Calculated properties

When the (0001) facet of hexagonal Mo₃BaTe₃ [P6₃/m, hexagonal] (thickness t = 11.4 Å) is calculated with PBEsol, the density of states N(E) averaged over approximately E_F ± 0.2 eV is 0.587 states/eV per atom.

When a film with its surfaces parallel to the (001) planes of Nb₂Ta₈Zr (roughly 7 angstroms thick, using the ordered phase's crystallographic axes) is calculated with PBEsol, the density of states N(E) averaged over approximately E_F ± 0.2 eV is 1.140 states/eV per atom.

We ran r2SCAN+D3(BJ) on the (101̄0) facet of hexagonal BiInO₂ [P6₃/mmc, hexagonal] (thickness t = 11.6 Å) (remark: doubtful) and found that its density of states N(E) averaged over approximately E_F ± 0.2 eV is 0.108 states/eV per atom.

We ran HSEsol on the (110) facet of cubic MoV₂Ti [Fm3̄m, cubic] (thickness t = 8.6 Å) and found that its density of states N(E) averaged over approximately E_F ± 0.2 eV is 1.150 states/eV per atom.

We ran r²SCAN on the (110) surface of CaRhN [P4/mmm] (12.6 Å film) and found that its density of states N(E) averaged over approximately E_F ± 0.2 eV is 0.371 states/eV per atom.

We ran MGGAC on the (001) facet of bct tin [I4/mmm, tetragonal] (thickness t = 21.9 Å) and found that its density of states N(E) averaged over approximately E_F ± 0.2 eV is 0.487 states/eV per atom.

We ran PBEsol on a film with its surfaces parallel to the (101̄0) planes of AuV₆ (~10 Å thick ({541} of the parent cubic lattice), outermost V replaced by Nb) and found that its density of states N(E) averaged over approximately E_F ± 0.2 eV is 1.099 states/eV per atom.

We ran HSE06 on the (010) facet of orthorhombic Cu₅CoTi₆ [Cmm2, orthorhombic] (thickness t = 6.5 Å) and found that its density of states N(E) averaged over approximately E_F ± 0.2 eV is 0.525 states/eV per atom.